| compound | space group | case | method | result | expt. |
|---|---|---|---|---|---|
| Li2Mg5In2O9 | Cm | - | r2SCAN+rVV10 | density ρ 4.78 g/cm^3; ΔE vs. competing phases 22 meV/atom; atomisation energy per atom 4.95 eV/atom | - |
| CrTa<sub>16</sub>Mo<sub>7</sub>O<sub>48</sub> | P-1 | - | r2SCAN+U | volume per atom 12.4 Å³ per atom | - |
| ZnGa<sub>2</sub>Se<sub>2</sub>S<sub>2</sub> | C2 | - | r2SCAN+rVV10 | density ρ 4.58 g/cm^3; ΔE vs. competing phases 22 meV/atom; atomisation energy per atom 3.56 eV/atom | - |
| WAs<sub>2</sub>S<sub>2</sub> | Pc | Ge-on-As substitution | the study of a defect (r2SCAN+rVV10, against HSE06's band edges) | E<sub>f</sub>(defect) at E<sub>F</sub> = (E<sub>V</sub> + E<sub>C</sub>)/2 for the most favorable chemical potentials 0.82 eV | - |
| AlHfTaN4 | P21/c | - | r²SCAN | net magnetic moment μ 0.00 μB per atom | - |
| Sc<sub>3</sub>Hf<sub>2</sub>Sn<sub>3</sub> | Pnma | - | r²SCAN | net magnetic moment μ 0.00 μB per atom | - |
| SnO<sub>2</sub> | Pbcn | - | HSE06 | calculated minimum direct band gap 3.16 eV; density ρ 7.01 g/cm^3; ΔE vs. competing phases 17 meV/atom | SnO2 (rutile, P42/mnm): band gap = 3.5 eV; SnO2 (tetragonal, hexagonal or orthorhombic): density = 6.95 g/cm³ |
| CdAl<sub>12</sub>Sn<sub>5</sub>O<sub>24</sub> | Pm | - | r2SCANh | volume per atom 14.3 Å³ per atom | - |